First-principles data

Task: estimate the r²SCAN-D4//ωB97X-D3(BJ) result for the EI fragmentation Ir(SiH3)(CO) + e⁻ → [CO]⁺ + Ir(SiH3) + 2e⁻ (gas phase) (remark: not checked against measurements; includes a large, rough spin-orbit shift).
Answer: thermodynamic threshold energy at 0 K 16.68 eV

Task: estimate the rev-vdW-DF2 result for the conversion of Al(N(CH3)2)3* and RhF6* into Al(N(CH3)2)3F* and RhF5* on aluminum/rhodium-terminated RhAl(110) (remark: this method puts whole depositions too far uphill).
Answer: reaction energy at infinite separation of the adsorbed species -3.72 eV

Q: What does HSE06-D3(BJ)//r²SCAN+rVV10 give for the ligand transfer F* + AlCl(CH3)2 → Cl* + AlF(CH3)2, which hands Cl to a top La atom (originally bonded to 9 F) on LaF3(0001) slab (1.33 nm² cell) (remark: r2SCAN+rVV10 missed its lab check on barriers; a higher saddle may lie on the way; a lower path may exist; the saddle may be that of another motion)?
A: The intrinsic activation energy (relative to the adsorbed reactant) is 0.57 eV, the saddle-point energy relative to the separated reactants is -1.43 eV, the activation energy of the reverse reaction, measured from the adsorbed products is 1.16 eV and the overall activation barrier including product desorption (maximum energy increase from any state to a subsequent one) is 2.15 eV.

Q: What does ωB97X-D3(BJ) give for the reactant complex of the gas-phase reaction HfCpCl3 + Si(OCH3)(OSiH3)3 → Hf(CH3O)Cl3 + Si(OSiH3)3(cyclo[CHCHCHCHCH]) (singlet; second reactant: a molecular model of a methoxy group; surface modeled: silica)?
A: The r_Si–C (bond formed during the reaction) is 3.45 angstrom and the Mayer bond order of the new Si–C bond made by the reaction is 0.00.

Task: estimate the B2GP-PLYP-D3(BJ)//ωB97X-D3(BJ) result for dissociative electron ionisation of an isolated CH2OH molecule into HCHO⁺, atomic hydrogen and 2 outgoing electrons (parent molecule: hydroxymethyl radical) (remark: not checked against measurements).
Answer: thermodynamic threshold energy at 0 K 12.04 eV

Q: What does detailed balance with unit sticking on RPBE//rev-vdW-DF2 give for N2H4 adsorbed on Ru(10-15) (remark: the same calculation in rev-vdW-DF2 missed its lab check on binding energies)?
A: The log10 k_des (s⁻¹) at 200 °C is 5.0, the log10 k_des (s⁻¹) at 300 °C is 7.0 and the log10 k_des (s⁻¹) at 400 °C is 8.4.

Task: estimate the PBE0-D3(BJ)//ωB97X-D3(BJ) result for the homogeneous gas-phase protolytic reaction between TaBr5 and HI producing TaBr4I and HBr (remark: the same calculation in ωB97M-V missed its lab check on activation energies; the saddle lies below the separated products).
Answer: ΔH‡ (298 K, singlet path, vs. separated reactants) 7.1 kJ/mol

Q: What does PBEsol (partly with r²SCAN force constants) + T-matrix give for Pb on C's site in 4H-SiC (space group P63mc) (4H polytype, hexagonal (h) C site, neutral) (remark: not checked against measurements; from a small supercell, whose images affect the defect strongly)?
A: The phonon-scattering resonance frequency f_res is 2.8 THz.

Task: estimate the HSE06 ΔSCF on r²SCAN geometries result for an O atom (neighbours Ga at 1.82 Å (which has 4 O), In at 2.05 Å (5 O), In at 2.22 Å (7 O); 2.52 Å from the defect) at an O vacancy holding two H (charge 0; as two H on metals; the missing O was bonded to 1 In and 2 Ga; nearest metals Ga at 1.8 Å, In at 2.2 Å, Ga at 2.5 Å, Ga at 2.9 Å and Ga at 3.5 Å) in indium gallium oxide (amorphous, 3 In per 1 Ga) (remark: not checked against measurements; a learned potential made the glass).
Answer: ΔBE(O 1s) relative to the O mean in the defect-free film -0.21 eV

Task: estimate the RPBE//r²SCAN+rVV10 result for the removal of one surface atom as Cu(g) on initially bare Cu(111), after adsorbing 1.5 F per nm² (0.66 nm² cell) (remark: not checked against measurements; an upper bound).
Answer: energy required for removal at the least strongly held site found, any ligands being taken from the surface 3.42 eV

Task: estimate the r²SCAN+rVV10 result for the band of the rock of CH2 bonded to C and N (mixed with the rock of CH3 bonded to C; the lower in wavenumber of 2 such; one mode per cell) at the reacting site after the step N-H* + Hf(NEtMe)4 → N-Hf(NEtMe)3* + HNEtMe on AlN(10-10), with one NH2 on each top Al and one H on each top N (0.9 nm² cell) (remark: noisy force constants; the product may have lower forms).
Answer: relative weight of the specified vibration in the band 39 %

Task: estimate the ωB97X-D3(BJ) result for gaseous Hf(NH2)4 (name: tetraamidohafnium).
Answer: zero-point vibrational energy 2.647 eV

Task: estimate the CCSD(T)//ωB97X-D3(BJ) result for electron-impact ion-pair formation from gas-phase GeH2Br2 giving GeHBr2⁺ and H⁻ (remark: not checked against measurements).
Answer: thermodynamic threshold energy at 0 K 10.58 eV

Q: What does HSE06 on r²SCAN geometries give for In-doped 3C-SiC (F-43m) with 3.12% of the C sites substituted (1.5×10²¹ cm⁻³) (periodic array of neutral dopants, at the undoped r2SCAN lattice, no spin-orbit coupling) (remark: not checked against measurements)?
A: The band velocity relative to the undoped band's (corrected for the array's band folding, valence band, at the level that one hole per dopant would reach) is 0.93, the spectral weight remaining in the unfolded VB where the Fermi level would lie for one hole per dopant is 69 %, the share of the band on In (valence band, at the level that one hole per dopant would reach) is 0.9 % and the share of the band on the replaced atom before doping (valence band, at the level that one hole per dopant would reach) is 2.3 %.

Task: estimate the scalar-relativistic r²SCAN result for the isolated neutral Cr–Zr diatomic system (lowest electronic state found, spin-unrestricted).
Answer: number of excess majority-spin electrons at a distance of 1.4 Å 0.00, number of excess majority-spin electrons at a distance of 1.5 Å 2 and number of excess majority-spin electrons at a distance of 1.6 Å 2

Task: estimate the scalar-relativistic Hartree-Fock result for the isolated neutral P–Pt diatomic system (lowest electronic state found, relative to the separate atoms) (remark: not checked against measurements).
Answer: energy relative to the separated atoms at R = 0.6 Å 917.9 eV, energy relative to the separated atoms at R = 0.7 Å 544.9 eV, energy relative to the separated atoms at R = 0.8 Å 335.1 eV and energy relative to the separated atoms at R = 0.9 Å 206.7 eV